| crystal | symmetry | case | theory | result |
|---|---|---|---|---|
| Ti₃TaAl₄ | C2/m, no. 12 | - | r2SCAN | calculated energy gap 0.00 eV |
| AlBN2 | R3m | +1.6% uniaxial strain along [0001], other dimensions held | CHGNet 0.3.0 (machine-learned potential) | strain-induced change in total energy 3.220 meV atom⁻¹; uniaxial tensile stress (negative in compression) 8.219 GPa |